DFT results

monoclinic BaTi6Ta3C6O6 (C2/m, No. 12) by DFT (r2SCAN) -> surface energy γ of the lowest-energy face in its most stable termination 0.76 J/m^2
cubic Y6Al2O (Fm-3m, No. 225) by DFT (r2SCAN) -> surface energy γ of the lowest-energy face in its most stable termination 0.93 J/m^2, work function of the most stable termination of the lowest-energy surface 2.81 eV
tetragonal La2ThV2N6 (I4/mmm, No. 139) by DFT (PBEsol) -> surface energy γ of the lowest-energy face in its most stable termination 0.96 J/m^2, work function of the most stable termination of the lowest-energy surface 1.83 eV